Calculated properties

Q: What does GGA-PBEsol give for SnPb3Se4 in R-3m, no. 166 (-2% equibiaxial strain in (0001))?
A: The E_strained − E_unstrained is 5.314 meV/atom and the half-trace of the in-plane stress tensor (compression negative) is -1.549 GPa.

Q: What does MACE-MPA-0 (machine-learned potential) give for CdZnS2 in R3m (-1.6% uniaxial strain along [0001])?
A: The E_strained − E_unstrained is 1.671 meV/atom and the longitudinal stress in uniaxial tension (+) or compression (−) is -1.435 GPa.

Q: What does LDA give for AlGa2N3 in I-4m2, no. 119 (-0.75% equibiaxial strain in (110))?
A: The E_strained − E_unstrained is 1.147 meV/atom and the half-trace of the in-plane stress tensor (compression negative) is -2.094 GPa.

Task: estimate the rev-vdW-DF2 result for AlCsS2 in C2/c, no. 15 (+2.4% axial strain in the [010] direction).
Answer: E_strained − E_unstrained 1.085 meV/atom and longitudinal stress in uniaxial tension (+) or compression (−) 0.470 GPa